First-principles data

DFT-PBE predicts that monoclinic Al₄P₂NAs in Pm, #6 has an enthalpy of mixing ΔH_mix from the Amm2 end members Al₄P₃As and Al₄N₃As of 109.0 meV atom⁻¹.